Calculated properties

Zr transport along the (11-21)/[1-100] symmetric tilt grain boundary in hexagonal close-packed Ru by PBEsol (remark: the same calculation in r2SCAN missed its lab check) -> ΔE_sub of Zr relative to the most stable Zr state there 0.00 eV, energy difference between the substitutional Zr–vacancy pair on Ru sites and the most stable state of Zr there 1.36 eV